Calculated properties

Task: estimate the ωB97M-V/SMD//B3LYP-D4 result for NH3-mediated Si–N bond hydrolysis in Si(CH3)3–NHSiH3 (SiCN cluster model) in water (plus 3 explicit H2O, etchant conc. 1 M, proceeding associatively) (remark: this method missed its lab check; ωB97M-V's Si-N barriers are far below those from measured etch rates).
Answer: activation free energy at 25 °C (largest rise from the reactants or any earlier minimum) 116.9 kJ mol⁻¹, log₁₀(k_TST/s⁻¹) per bond (25 °C, [etchant] = 1 M) -7.7 and dilute-limit log k at 25 °C (k = second-order Eyring rate constant per bond in M⁻¹ s⁻¹) -7.7

Task: estimate the PBEsol on r²SCAN geometries result for the point defect La_Zr in zirconium disilicide [Cmcm, no. 63] (chemical potentials bounded by the elemental phases or spontaneous vacancy formation, competing compounds not considered) (remark: not checked against measurements).
Answer: solution energy of La under Zr-rich conditions, relative to bulk La 1.90 eV and solution energy of La under Si-rich conditions, relative to bulk La -0.37 eV

Task: estimate the r²SCAN on HSE06 geometries result for Cr on Ti's site in tetragonal SrTiO3 [I4/mcm] (charge -1, spin 3/2, about C1 symmetry, nucleus: Cr with 6 O at 1.97 to 1.99 Å, part of the defect and with the most spin) (remark: not checked against measurements; some of the distortion may be the host's own; its structure isn't quite that of the measured centre).
Answer: ⁵³Cr quadrupole coupling constant 0.66 MHz

Task: estimate the PBEsol on r²SCAN geometries result for Os migration by the vacancy mechanism in MoC [P-6m2] (on C's site, paired with a vacancy of C) (remark: not checked against measurements; activation energies built on it missed their lab check).
Answer: barrier to migration parallel to the (001) plane 3.11 eV, upper bound on the migration barrier for three-dimensional diffusion 4.59 eV and highest saddle-point energy for solute jumps, relative to the most stable solute–vacancy pair 3.11 eV